We ran HSE03 on InScB2N4 (space group P3m1) and found that its onset of strong absorption (10 per μm) is 3.829 eV, its reflectance at 589 nm is 20.93 %, its refractive index at 589 nm is 2.686, its extinction coefficient at 589 nm is 0.017, its refractive index at 193 nm is 2.538 and its extinction coefficient at 193 nm is 1.159. When RbLiGeF6 (space group P312) (+1% biaxial strain in the (11-20) plane) is calculated with GGA-PBEsol, the onset of strong absorption (10 per μm) is 7.001 eV, the reflectance at 589 nm is 3.085 %, the refractive index at 589 nm is 1.426, the extinction coefficient at 589 nm is 0.000, the refractive index at 193 nm is 1.616 and the extinction coefficient at 193 nm is 0.007. When MgZn7S7Se (space group P3m1) (lattice fixed to that of CdZn7S7Se) is calculated with B3PW91, the onset of strong absorption (10 per μm) is 4.692 eV, the reflectance at 589 nm is 15.52 %, the refractive index at 589 nm is 2.300, the extinction coefficient at 589 nm is 0.000, the refractive index at 193 nm is 2.945 and the extinction coefficient at 193 nm is 0.963. When monoclinic fergusonite lutetium orthoniobate ((001) plane strained biaxially by +1.5%) is calculated with HSE06 hybrid DFT, the onset of strong absorption (10 per μm) is 5.789 eV, the reflectance at 589 nm is 13.45 %, the refractive index at 589 nm is 2.158, the extinction coefficient at 589 nm is 0.000, the refractive index at 193 nm is 3.082 and the extinction coefficient at 193 nm is 0.890. We ran r2SCAN meta-GGA on ilmenite-type magnesium metasilicate ((11-20) plane strained biaxially by -1.5%) and found that its onset of strong absorption (10 per μm) is 8.183 eV, its reflectance at 589 nm is 6.844 %, its refractive index at 589 nm is 1.709, its extinction coefficient at 589 nm is 0.000, its refractive index at 193 nm is 1.864 and its extinction coefficient at 193 nm is 0.000. In experiments on unstrained MgSiO3 (enstatite), the refractive index is 1.66 (at 589 nm, single listed value). When SrBiO3 (space group P21/c) (+3% biaxial strain in the (010) plane, other dimensions held) is calculated with M06-HF, the onset of strong absorption (10 per μm) is 7.500 eV, the reflectance at 589 nm is 9.608 %, the refractive index at 589 nm is 1.898, the extinction coefficient at 589 nm is 0.000, the refractive index at 193 nm is 2.274 and the extinction coefficient at 193 nm is 0.000. We ran mBJ on CuHg2AlTe4 (space group Pmn21) and found that its onset of strong absorption (10 per μm) is 1.909 eV, its reflectance at 589 nm is 36.66 %, its refractive index at 589 nm is 3.809, its extinction coefficient at 589 nm is 0.965, its refractive index at 193 nm is 1.624 and its extinction coefficient at 193 nm is 2.073. When Hf2TiS5Se (space group P3m1) (on the lattice of Hf2SnS5Se) is calculated with MN15-L, the onset of strong absorption (10 per μm) is 2.054 eV, the reflectance at 589 nm is 32.80 %, the refractive index at 589 nm is 3.596, the extinction coefficient at 589 nm is 0.528, the refractive index at 193 nm is 2.151 and the extinction coefficient at 193 nm is 1.510. When Ba3PSb (space group Pmmn) is calculated with GGA-PBEsol, the onset of strong absorption (10 per μm) is 1.469 eV, the reflectance at 589 nm is 40.22 %, the refractive index at 589 nm is 3.493, the extinction coefficient at 589 nm is 1.785, the refractive index at 193 nm is 0.970 and the extinction coefficient at 193 nm is 1.693. When ScHSSe (space group Cmc21) (+3% biaxial strain in the (010) plane, other dimensions held) is calculated with HSEsol, the onset of strong absorption (10 per μm) is 3.109 eV, the reflectance at 589 nm is 17.81 %, the refractive index at 589 nm is 2.460, the extinction coefficient at 589 nm is 0.000, the refractive index at 193 nm is 1.640 and the extinction coefficient at 193 nm is 1.322. We ran GGA-PBEsol on PbSe (space group I-43m) and found that its onset of strong absorption (10 per μm) is 2.123 eV, its refractive index at 193 nm is 0.578 and its extinction coefficient at 193 nm is 1.476. In the lab, PbSe (Fm-3m) shows a refractive index of 4.6 (at 3000 nm). We ran HSE06 hybrid DFT on Tl2RbAsF6 (space group Fm-3m) (lattice fixed to that of Cs2RbAsF6) and found that its onset of strong absorption (10 per μm) is 6.534 eV, its reflectance at 589 nm is 6.060 %, its refractive index at 589 nm is 1.653, its extinction coefficient at 589 nm is 0.000, its refractive index at 193 nm is 2.275 and its extinction coefficient at 193 nm is 0.077.